ordered Mg0.5Zn0.5O (P-4m2, tetragonal), -3% biaxial strain in the (001) plane, other dimensions held
functional: SevenNet-l3i5+D3(BJ) (machine-learned potential)
strain-induced change in total energy: 19.54 meV/atom
half-trace of the in-plane stress tensor (compression negative): -9.214 GPa

Ni3MnO4 (P2/m, monoclinic), +2% biaxial strain in the (001) plane
functional: rigid-ion Morse (force field)
strain-induced change in total energy: 7.458 meV/atom
half-trace of the in-plane stress tensor (compression negative): 5.885 GPa